Computed values

With r2SCAN, we obtain for trigonal PbZn2SeTe2 (P3m1, no. 156) a formation energy of -0.5 eV/atom. Calculations on tetragonal Sc5FeAg4 (P4/mmm, no. 123) with PBEsol yield a formation energy of -0.3 eV/atom. With PBEsol, we obtain for monoclinic Fe3Ni (P2/m, no. 10) a formation energy of 0.0 eV/atom. With LDA, we obtain for cubic PbZrSe3 (Pm-3m, no. 221) a formation energy of -0.6 eV/atom. With MACE-MPA-0 (machine-learned potential), we obtain for Ta6V6PdPt3 (R3) a formation energy of -0.4 eV/atom. With LAK, we obtain for Ga3Al5N7P (P3m1) (remark: doubtful: it includes the strain energy of another functional's geometry) a formation energy of -1.0 eV/atom. Calculations on monoclinic Hf3Zr2Co2 (C2/m, no. 12) with SevenNet-0 (machine-learned potential) yield a formation energy of -0.3 eV/atom. Calculations on HfGeN2O (I4mm) with RPA@r2SCAN yield a formation energy of -1.2 eV/atom. With AM05, we obtain for tetragonal Na3GaI4 (I4/mmm, no. 139) a formation energy of -1.2 eV/atom. Calculations on trigonal ZrPt2Se3Te3 (P3m1, no. 156) with HSE06+D3(BJ) yield a formation energy of -0.7 eV/atom. With PET-OMat-S (machine-learned potential), we obtain for rhombohedral Ca3Ni8In (R3m, no. 160) a formation energy of -0.2 eV/atom. With PET-MAD-S 1.6 (machine-learned potential), we obtain for Ir4AgGa3 (P4/mmm) a formation energy of -0.2 eV/atom. Calculations on cubic Ag3TlHfS4 (P-43m, no. 215) with r2SCAN yield a formation energy of -0.7 eV/atom. With LDA, we obtain for orthorhombic PtCoNiSi6 (Imm2, no. 44) (remark: doubtful: it includes the strain energy of another functional's geometry) a formation energy of -0.5 eV/atom. With LDA, we obtain for monoclinic CsInSe2 (C2/c, no. 15) (remark: doubtful: it includes the strain energy of another functional's geometry) a formation energy of -0.9 eV/atom. With r2SCAN, we obtain for cubic Sc3PbO (Pm-3m, no. 221) a formation energy of -1.5 eV/atom.